Simulation summary

SevenNet-0 (machine-learned potential) predicts that Cd substituting for As in a sheet of AsI3 (1 in 8) has a substitution energy of -1.2 eV.
When Sb (rhombohedral, R-3m) is measured, the work function is 4.55 eV. DFT-PBEsol gives the rhombohedral Sb (0001) surface (11.1 Å film) a workfunction of 4.5 eV.